HSE06 ΔSCF on r2SCAN+rVV10 geometries run on bare a-InGaZnO4, F atom (in ClF2; bonded to Cl) of reacted ClF3 (split into ClF2 (on In and O) and F (on Zn)), surface coverage 0.86 nm⁻² (remark: its lab check passed, but had no case like this; one small patch, and a learned potential made the glass; other products may be lower; less sure, as electrons probably drifted into a level that the hole pulls down) finished: core-level F 1s binding energy (from the vacuum level of the adsorbate-free surface, calibrated to one measured line) = 692.32 eV